DFT results

## double perovskite Sr2LuIrO6
DFT (r2SCAN) results
average Sr vibrational frequency ωav: 120 cm^-1
average Lu vibrational frequency ωav: 145 cm^-1
average Ir vibrational frequency ωav: 206 cm^-1
average O vibrational frequency ωav: 389 cm^-1

## Na2Zn(PO4)(OH) (space group P21/c)
DFT (r2SCAN) results
average Na vibrational frequency ωav: 189 cm^-1
average Zn vibrational frequency ωav: 186 cm^-1
average H vibrational frequency ωav: 1711 cm^-1
average P vibrational frequency ωav: 634 cm^-1
average O vibrational frequency ωav: 477 cm^-1

## Sr4BiO7 (space group P21)
DFT (r2SCAN) results
average Sr vibrational frequency ωav: 137 cm^-1
average Bi vibrational frequency ωav: 161 cm^-1
average O vibrational frequency ωav: 333 cm^-1

## DyWB4 (space group Pbam)
DFT (r2SCAN) results
average Dy vibrational frequency ωav: 142 cm^-1
average W vibrational frequency ωav: 185 cm^-1
average B vibrational frequency ωav: 616 cm^-1

## YWN3 (space group C2/c)
DFT (r2SCAN) results
average Y vibrational frequency ωav: 170 cm^-1
average W vibrational frequency ωav: 201 cm^-1
average N vibrational frequency ωav: 531 cm^-1

## CaCrTeO6 (space group P-31c)
DFT (r2SCAN) results
average Ca vibrational frequency ωav: 196 cm^-1
average Cr vibrational frequency ωav: 342 cm^-1
average Te vibrational frequency ωav: 246 cm^-1
average O vibrational frequency ωav: 466 cm^-1

## orthorhombic MnFeP (space group Pnma)
DFT (r2SCAN) results
average Mn vibrational frequency ωav: 186 cm^-1
average Fe vibrational frequency ωav: 262 cm^-1
average P vibrational frequency ωav: 351 cm^-1

## Sr2YMn3O8 (space group P4/mmm)
r2SCAN+U results
average Sr vibrational frequency ωav: 128 cm^-1
average Y vibrational frequency ωav: 171 cm^-1
average Mn vibrational frequency ωav: 289 cm^-1
average O vibrational frequency ωav: 366 cm^-1

## ThPb3 (space group Pm-3m)
DFT (r2SCAN) results
average Th vibrational frequency ωav: 57 cm^-1
average Pb vibrational frequency ωav: 68 cm^-1

## Fe5B2 (space group Cmmm)
DFT (r2SCAN) results
average Fe vibrational frequency ωav: 241 cm^-1
average B vibrational frequency ωav: 597 cm^-1

## Zn2GeTe4 (space group I-42m)
r2SCAN+rVV10 results
average Zn vibrational frequency ωav: 139 cm^-1
average Ge vibrational frequency ωav: 180 cm^-1
average Te vibrational frequency ωav: 107 cm^-1

## MgFeGeO4 (space group Imma)
r2SCAN+U results
average Mg vibrational frequency ωav: 331 cm^-1
average Fe vibrational frequency ωav: 223 cm^-1
average Ge vibrational frequency ωav: 296 cm^-1
average O vibrational frequency ωav: 467 cm^-1

## BiSeI (bismuth selenoiodide) (space group Pnma)
r2SCAN+rVV10 results
average Bi vibrational frequency ωav: 74 cm^-1
average Se vibrational frequency ωav: 143 cm^-1
average I vibrational frequency ωav: 70 cm^-1

## MgSnO3 (space group R3c)
DFT (r2SCAN) results
average Mg vibrational frequency ωav: 334 cm^-1
average Sn vibrational frequency ωav: 213 cm^-1
average O vibrational frequency ωav: 460 cm^-1

## pyrite-type nickel diselenide
DFT (r2SCAN) results
average Ni vibrational frequency ωav: 159 cm^-1
average Se vibrational frequency ωav: 163 cm^-1

## BaMgP2O7 (barium magnesium pyrophosphate) (space group P21/c)
DFT (r2SCAN) results
average Ba vibrational frequency ωav: 99 cm^-1
average Mg vibrational frequency ωav: 317 cm^-1
average P vibrational frequency ωav: 645 cm^-1
average O vibrational frequency ωav: 512 cm^-1